## cubic TaZn7 (No. 225)
HSE06 results
remark: doubtful: it includes the strain energy of another functional's geometry
E_f: 0.00 eV atom⁻¹

## NaScBi2O6 (R3)
SevenNet-0 (machine-learned potential) results
E_f: -1.79 eV atom⁻¹

## tetragonal ZrZnGa2 (No. 123)
RPA@r2SCAN results
E_f: -0.53 eV atom⁻¹

## rhombohedral FrRuF6 (No. 166)
MS0 results
E_f: -2.16 eV atom⁻¹

## HgGa4As4S (R3m)
SCAN results
remark: doubtful: it includes the strain energy of another functional's geometry
E_f: -0.36 eV atom⁻¹

## tetragonal YRuPdSi2 (No. 119)
r2SCAN+SOC results
E_f: -0.97 eV atom⁻¹

## InSb3P2As2 (Cm)
PET-OMAD-S (machine-learned potential) results
E_f: 0.13 eV atom⁻¹

## tetragonal Zr8MgAl (No. 83)
PET-OMat-S (machine-learned potential) results
E_f: -0.08 eV atom⁻¹

## hexagonal ordered Zr0.5Ti0.5As (No. 187)
PET-OMat-S (machine-learned potential) results
E_f: -1.02 eV atom⁻¹

## monoclinic Ag2CS3 (No. 11)
rVV10 results
E_f: 0.04 eV atom⁻¹

## NaCaScF6 (P3)
RPA@r2SCAN results
remark: doubtful: it includes the strain energy of another functional's geometry
E_f: -3.89 eV atom⁻¹

## HgMgSe2 (Pmc21)
LDA results
remark: doubtful: it includes the strain energy of another functional's geometry
E_f: -0.68 eV atom⁻¹